Calculated properties

beta-Si3N4, Sb-for-Si substitution, charge -1, atom: N with 2 Si at 1.71 Å and 1 Sb at 2.06 Å, 1.9 Å from the defect; r²SCAN ΔSCF (remark: such values missed their lab check); N 1s XPS chemical shift vs. the equivalent site in the defect-free crystal -1.10 eV; N 1s core-level binding energy shift relative to the average over N sites in the perfect crystal -1.00 eV; initial-state contribution to the N 1s core-level shift relative to the same site in the perfect crystal -0.70 eV; ΔE_B(N 1s) due to final-state effects (vs. the same site in the pristine host) -0.40 eV